Simulation summary

DD-r2SCANH run on Mg3Zn3S4Se2 (space group Cm) finished: calculated widest gap near the Fermi level = 4.138 eV, calculated gap between filled and empty levels = 4.138 eV
LDA (VWN) run on scandium palladium sulfide (ScPd5S) (space group P4/mmm) finished: density of states within about 0.4 eV of the Fermi level = 0.428 states/eV per atom
DFT-r2SCAN run on Rh-Co-Pt compound Rh2Co4Pt (space group R3m), (11-20) facet, 5.2 Å thick layer finished: magnetic moment = 1.51 μB/atom
N12 run on Ag-In compound AgIn4 (space group I4/m), (001) facet, 4.9 Å thick layer (remark: doubtful) finished: density of states within about 0.2 eV of the Fermi level = 0.676 states/eV per atom
DFT-r2SCAN run on LuB12 (space group Fm-3m), (001) surface, 11.1 Å film finished: mean distance to the nearest neighbour = 1.755 Å, distance between the film's outermost nuclei = 9.748 Å, shortest distance between two atoms = 1.644 Å
PET-OMat-S (machine-learned potential) run on ordered Ga0.2Al0.8P0.8As0.2 (space group Cm) finished: elastic Debye temperature = 470.1 K
optB88-vdW run on Ru-Pt-Pd compound RuPt4Pd (space group P4/mmm), (110) facet, 5.8 Å thick layer (remark: doubtful: it includes the strain energy of another functional's geometry) finished: surface energy = 2.24 J/m2
r2SCAN+rVV10 run on TlOCl (space group Pmmn), sheet, 1 layer finished: ionization potential = 7.83 eV
DFT-PBEsol run on Fe8InGaAl6 (space group Fmmm) finished: volume = 12.0 Å³/atom
DFT-PBEsol run on ordered Cd0.5Hg0.25Mg0.125Zn0.125Te (space group P1) finished: formation energy = -0.37 eV/atom
BLYP run on Ti-Hf-Zr compound TiHf5Zr3 (space group P-62m) (remark: doubtful: it includes the strain energy of another functional's geometry) finished: formation energy = 0.06 eV/atom
DFT (LDA) run on ZrCuGa (space group Pnma) finished: density of states within about 0.4 eV of the Fermi level = 0.691 states/eV per atom
DFT-r2SCAN run on PdPt2Pb7 (space group Fmm2) finished: volume = 25.5 Å³/atom
DFT-HSE06 run on SrCa5Se6 (space group C2/m), (010) surface, 18.9 Å film finished: calculated band gap = 2.63 eV
DFT-PBEsol run on ordered PbS0.25Se0.75 (space group C2/m) finished: volume = 27.6 Å³/atom
vdW-DF3-opt1 run on Ru3Ir (space group P63/mmc), (0001) surface, 8.6 Å film finished: work function = 5.44 eV